Compound	Symmetry	Theory	Remark	Result
Al2Co3Hf	P-3m1	r²SCAN	metallic, and in good metals electrons carry most of the heat	B/G ratio 1.57; longitudinal wave velocity 5.89 km/s; sound velocity vT (shear mode) 3.46 km/s; Debye velocity 3.83 km/s; Debye temperature 486 K; minimum lattice contribution to the thermal conductivity 1.3 W/mK
Ir5NpP2	Immm	r²SCAN	-	abs(m_spin) on Np (SOC) 2.94 Bohr magnetons
H2I3Sc	P63/mmc	HSE	-	calculated minimum direct energy gap 2.01 eV; calculated band gap including spin-orbit coupling 1.99 eV; calculated SOC-corrected minimum direct gap 1.99 eV
Cd2IP3	C2/c	r²SCAN	-	valence-band hole effective mass at an angle of 7° to the reciprocal axis c* 0.44 m₀; effective mass of holes at 7° to the a-axis 0.81 m₀; hole effective mass along b 1.3 m₀